DFT results

Compound; Case; Theory; Remark; Isotropic ¹¹⁵In HFCC [MHz]; Principal ¹¹⁵In hyperfine coupling constant of least magnitude [MHz]; Intermediate-magnitude principal value of the ¹¹⁵In hyperfine tensor [MHz]; Principal ¹¹⁵In hyperfine coupling constant of greatest magnitude [MHz]
amorphous InGaZnO4 of low density (5.53 g/cm³); "In atom (neighbours O at 2.10, 2.10, 2.13, 2.18 and 2.21 Å; nearest metal Ga at 2.91 Å; 4.75 Å from the defect) at an O vacancy (charge +1; the missing O was bonded to 2 In and 1 Ga; nearest metals In at 2.0 Å, Ga at 2.0 Å, In at 2.7 Å, Ga at 2.9 Å and Zn at 3.3 Å)"; LAK on r²SCAN geometries; "not checked against measurements; a learned potential made the glass; the isotropic part lacks core polarization; this form is never the stable one in HSE06"; 75.9; 72.5; 72.7; 82.5